We ran r2SCAN+rVV10 on glassy (Al$_{2}$O$_{3}$)$_{0.397}$(Lu$_{2}$O$_{3}$)$_{0.328}$(HfO$_{2}$)$_{0.276}$ (remark: a learned potential made the glass; this method failed its lab check; its conductivities tend to be low) and found that its Allen-Feldman thermal conductivity at 300 K is 0.744 W/m·K and its thermal diffusivity κ/(ρc) at 300 K is 0.313 mm²/s.
When glassy As$_{10}$Te$_{90}$ (at.%) is calculated with r2SCAN+rVV10 (remark: a learned potential made the glass; this method failed its lab check; its conductivities tend to be low), the Allen-Feldman thermal conductivity at 300 K is 0.140 W/m·K and the thermal diffusivity κ/(ρc) at 300 K is 0.124 mm²/s.
We ran r2SCAN+rVV10 on amorphous In84Sn6Ga5Zn5 oxide (remark: a learned potential made the glass; this method failed its lab check; its conductivities tend to be low) and found that its Allen-Feldman thermal conductivity at 300 K is 0.800 W/m·K and its thermal diffusivity κ/(ρc) at 300 K is 0.320 mm²/s.
We ran r2SCAN+rVV10 on glassy (ZnO)$_{0.434}$(SnO$_{2}$)$_{0.423}$(In$_{2}$O$_{3}$)$_{0.143}$ (remark: a learned potential made the glass; this method failed its lab check; its conductivities tend to be low) and found that its Allen-Feldman thermal conductivity at 300 K is 0.792 W/m·K and its thermal diffusivity κ/(ρc) at 300 K is 0.307 mm²/s.
When amorphous LaAlO3 is calculated with r2SCAN+rVV10 (remark: a learned potential made the glass; this method failed its lab check; its conductivities tend to be low), the Allen-Feldman thermal conductivity at 300 K is 0.773 W/m·K and the thermal diffusivity κ/(ρc) at 300 K is 0.356 mm²/s.
We ran r2SCAN+rVV10 on glassy Si$_{60}$C$_{40}$ (mass density 2.468 g cm⁻³) (remark: a learned potential made the glass; this method failed its lab check; its conductivities tend to be low) and found that its Allen-Feldman thermal conductivity at 300 K is 0.919 W/m·K and its thermal diffusivity κ/(ρc) at 300 K is 0.492 mm²/s.
When glassy Si$_{45}$N$_{55}$ (at.%, mass density 2.8 g cm⁻³) is calculated with r2SCAN+rVV10 (remark: a learned potential made the glass; this method failed its lab check; its conductivities tend to be low), the Allen-Feldman thermal conductivity at 300 K is 1.40 W/m·K and the thermal diffusivity κ/(ρc) at 300 K is 0.705 mm²/s.
When glassy Sn$_{10}$As$_{50}$Sb$_{7}$Te$_{33}$ (at.%) is calculated with r2SCAN+rVV10 (remark: a learned potential made the glass; this method failed its lab check; its conductivities tend to be low), the Allen-Feldman thermal conductivity at 300 K is 0.157 W/m·K and the thermal diffusivity κ/(ρc) at 300 K is 0.117 mm²/s.
When glassy (Al$_{2}$O$_{3}$)$_{0.8}$(P$_{2}$O$_{5}$)$_{0.2}$ is calculated with r2SCAN+rVV10 (remark: a learned potential made the glass; this method failed its lab check; its conductivities tend to be low), the Allen-Feldman thermal conductivity at 300 K is 1.12 W/m·K and the thermal diffusivity κ/(ρc) at 300 K is 0.515 mm²/s.
When glassy Si$_{76}$N$_{24}$ (at.%, mass density 2.615 g cm⁻³) is calculated with r2SCAN+rVV10 (remark: a learned potential made the glass; this method failed its lab check; its conductivities tend to be low), the Allen-Feldman thermal conductivity at 300 K is 0.821 W/m·K and the thermal diffusivity κ/(ρc) at 300 K is 0.440 mm²/s.
When glassy Si$_{79}$N$_{16}$H$_{5}$ (mass density 2.418 g cm⁻³) is calculated with r2SCAN+rVV10 (remark: a learned potential made the glass; this method failed its lab check; its conductivities tend to be low), the Allen-Feldman thermal conductivity at 300 K is 0.751 W/m·K and the thermal diffusivity κ/(ρc) at 300 K is 0.422 mm²/s.
We ran r2SCAN+rVV10 on glassy (TiO$_{2}$)$_{0.586}$(ZrO$_{2}$)$_{0.366}$(Al$_{2}$O$_{3}$)$_{0.047}$ (remark: a learned potential made the glass; this method failed its lab check; its conductivities tend to be low) and found that its Allen-Feldman thermal conductivity at 300 K is 1.12 W/m·K and its thermal diffusivity κ/(ρc) at 300 K is 0.433 mm²/s.